Simulation summary

1. reaction Rh(C2H4)2(acac)* → Rh(C2H4)2* + acac* on Rh(111) precovered with 5.7 NH per nm², 1.57 nm² cell, acac: acetylacetonate: harmonic transition-state theory on r²SCAN+rVV10//rev-vdW-DF2 (remark: the same calculation in rev-vdW-DF2 missed its lab check on clean surfaces' barriers; the barrier may be far too high, as the path may not begin at the reactant's lowest pose; any barrier to entering the layer is left out; the slab's lower magnetic state isn't used; may be too fast, as any rise to the separated fragments isn't counted) log10 of the reaction probability per collision from the gas (300 °C, if the layer doesn't block it) -0.2